{"formula": "interstitial molecular O2 in amorphous InGaZnO4 quenched at 3 K/ps", "xc": "HSE06", "remark": "a learned potential made the glass; not checked against measurements, and a related check on crystals missed", "standard deviation over sites beside voids of the transition level (0/-2) [eV]": 0.20, "standard deviation over sites beside voids of the transition level (0/-1) [eV]": 0.24, "standard deviation over sites beside voids of the transition level (-1/-2) [eV]": 0.23}
{"formula": "O2 interstitial in amorphous In-Zn oxide with a cation ratio of In:Zn = 5:1", "xc": "HSE06 (relaxed in HSE06)", "remark": "a learned potential made the glass; not checked against measurements, and a related check on crystals missed", "standard deviation over sites beside voids of the transition level (0/-2) [eV]": 0.18, "standard deviation over sites beside voids of the transition level (0/-1) [eV]": 0.26, "standard deviation over sites beside voids of the transition level (-1/-2) [eV]": 0.27}
{"formula": "O2 interstitial in amorphous In-Zn oxide with a cation ratio of In:Zn = 1:5", "xc": "r2SCAN", "remark": "a learned potential made the glass; not checked against measurements, and a related check on crystals missed; the sites that gave a value needn't be typical", "standard deviation over sites beside voids of the transition level (0/-2) [eV]": 0.27, "standard deviation over sites beside voids of the transition level (0/-1) [eV]": 0.31}
{"formula": "interstitial O2 molecule in amorphous In-Ga-Zn oxide (In:Ga:Zn = 2:1:2)", "xc": "DD-PBE0", "remark": "a learned potential made the glass; not checked against measurements, and a related check on crystals missed", "standard deviation over sites beside voids of the transition level (0/-2) [eV]": 0.22, "standard deviation over sites beside voids of the transition level (0/-1) [eV]": 0.21, "standard deviation over sites beside voids of the transition level (-1/-2) [eV]": 0.24}